Computed values

Q: What does DFT (r2SCAN) give for the Rh-Pt compound Rh₄Pt (I4/m)?
A: The volume is 14.0 Å3/atom.

Task: estimate the SevenNet-l3i5+D3(BJ) (machine-learned potential) result for Y₄N₂BrCl₅ (Cm).
Answer: volume 22.5 Å3/atom